formula & space group & system & expt. & functional & result \\
\hline
D022 TiAl3 & - & (001) biaxial strain, ε = -0.75% & - & DFT-PBE & minimum optical phonon frequency ω_min at the Γ point (imaginary modes negative) 199.9 1/cm \\
cubic PbCl2 & Fm-3m & - & PbCl2 (orthorhombic, Pnma): band gap 4.86 eV (5 K, from n=1 and n=2 excitons, assumed hydrogenic, exciton series) & GW (G0W0@PBEsol) & computed E_g^dir 5.117 eV \\
tetragonal TiTaC2 & P4/mmm & - & - & DFT-PBEsol & unit-cell parameter a 3.099 angstrom; lattice parameter c 4.357 angstrom; crystal density 10.03 g/cm^3; average nearest-neighbor distance 2.179 angstrom \\
orthorhombic LiMg & Cmme & 2:2 superlattice & - & DFT-PBEsol & ρ(300 K) 6.5 uOhm cm \\